First-principles data

Compound	Symmetry	System	Method	Remark	Result
InCu3O2	R-3m	N substituting for O, 1 in 8	SevenNet-0 (machine-learned potential)	-	substitution energy 2.75 eV
monoclinic Al3As2BiGa3Sb3	Cm	-	LDA	doubtful: it includes the strain energy of another functional's geometry	heat of formation -0.16 eV per atom
(100)-oriented bct elemental tin surface	I4/mmm	film thickness 6.0 Å	PBEsol	-	density of states within about 0.4 eV of the Fermi energy 0.488 states/eV per atom
monoclinic indium orthotantalate	-	-	PBE	-	heat of formation -2.34 eV per atom